Calculated properties

Within r2SCAN + harmonic transition-state theory, an N dangling bond (backed by two Si) near the interface of Si3N4 on the polar faces of GaN (3.3 Å into the amorphous Si3N4 from interface 1, the Ga face, (0001), of GaN against Si3N4, total charge 0, reaction: N• + H2 → N-H + H) (remark: one path at one site in one model; only H's modes are counted; no tunnelling; not checked against measurements) is found to have a kinetic isotope effect on the forward rate, hydrogen over deuterium (at 125 °C) of 3.5, a kinetic isotope effect on the forward rate, hydrogen over deuterium (at 400 °C) of 2.5, a kinetic isotope effect on the reverse rate, hydrogen over deuterium (at 125 °C) of 2.6 and a kinetic isotope effect on the reverse rate, hydrogen over deuterium (at 400 °C) of 2.0. a Si dangling bond (backed by two Si and one O) near the interface of HfSiO4 on Si(001) (0.7 Å into the Si from interface 1, the upper (001) face of Si against HfSiO4, total charge -1, reaction: Si-H → H in one of that atom's back bonds) was studied in r2SCAN + harmonic transition-state theory (remark: one path at one site in one model; a carrier stays in the bands, so the reacting atoms have another charge; only H's modes are counted, with one too many at the saddle; no tunnelling; the same calculation in HSE06 missed its lab check), where its kinetic isotope effect on the forward rate, hydrogen over deuterium (at 125 °C) equals 1.3 and its kinetic isotope effect on the forward rate, hydrogen over deuterium (at 400 °C) equals 1.1.